DFT results

We ran r²SCAN on diffusion of the Co self-interstitial along the Σ11 (113)[1-10] symmetric tilt grain boundary in fluorite CoSi2 (remark: not checked against measurements) and found that its segregation energy from the same defect in bulk CoSi2 (negative if bound) is 0.22 eV.
When diffusion of the Co self-interstitial along the coincidence interface of Si-terminated CoSi2(111) with Ta-terminated WC-type TaN(0001) (matched at 7:12 surface cells, rotated by 10.9°, TaN strained by -2.2% and -2.2%) is calculated with PBEsol (remark: the same calculation in r2SCAN missed its lab check; an idealized interface; may depend on the cell's width), the segregation energy from the same defect in bulk CoSi2 (negative if bound) is -0.04 eV.
We ran r²SCAN on diffusion of the Si self-interstitial along the coincidence interface of Si-terminated CoSi2(111) with bcc Ta(110) (5:8 coincidence cell, rotation angle 24.7°, Ta strained by 0.5% and -1.5%) (remark: this method missed its lab check; an idealized interface; metastable, as the host can rebuild around the defect; the defect's lowest form includes an antisite, and might come apart) and found that its segregation energy from the same defect in bulk CoSi2 (negative if bound) is -0.22 eV.
When diffusion of the Si vacancy along the coincidence interface of Si-terminated CoSi2(111) with Si-terminated 3C-SiC(111) (9:13 heterointerface supercell, azimuthal angle 13.9°, misfit strain of 1.5% and 1.5% accommodated in SiC) is calculated with PBEsol (remark: the same calculation in r2SCAN missed its lab check; an idealized interface), the segregation energy from the same defect in bulk CoSi2 (negative if bound) is -0.84 eV.
When diffusion of the Si vacancy along the coincidence interface of Si-terminated CoSi2(111) with β-Si3N4(0001) (4:1 heterointerface supercell, azimuthal angle 0°, misfit strain of -1.2% and -1.2% accommodated in Si₃N₄) is calculated with RPBE (remark: the same calculation in r2SCAN missed its lab check; an idealized interface), the segregation energy from the same defect in bulk CoSi2 (negative if bound) is -0.39 eV.
We ran PBEsol on diffusion of the Si self-interstitial along the coincidence interface of Si-terminated CoSi2(111) with Ru(0001) (7:13 coincidence cell, rotation angle 5.2°, Ru strained by 2% and 2%) (remark: the same calculation in r2SCAN missed its lab check; an idealized interface; metastable, as the host can rebuild around the defect; the defect's lowest form includes an antisite, and might come apart) and found that its segregation energy from the same defect in bulk CoSi2 (negative if bound) is -1.69 eV.
When diffusion of the Co vacancy along the coincidence interface of Si-terminated CoSi2(111) with two sheets of graphene (matched at 3:7 surface cells, rotated by 10.9°, graphene strained by 0.1% and 0.1%) is calculated with RPBE+D4 (remark: the same calculation in r2SCAN missed its lab check; an idealized interface; its dispersion energy is unsure), the segregation energy from the same defect in bulk CoSi2 (negative if bound) is -0.32 eV.
When diffusion of the Co self-interstitial along the coincidence interface of Si-terminated CoSi2(111) with N-terminated wurtzite AlN(000-1) (9:13 heterointerface supercell, azimuthal angle 13.9°, misfit strain of 0.7% and 0.7% accommodated in AlN) is calculated with r²SCAN (remark: this method missed its lab check; an idealized interface), the segregation energy from the same defect in bulk CoSi2 (negative if bound) is 0.20 eV.